According to DFT (PBEsol), W at the Ta position in tetragonal Nb₂Rh₃Ta [P4/mmm] (on 1 of 4 sublattice sites) has a DOS near EF (about ±0.4 eV) of 0.773 states/eV per atom.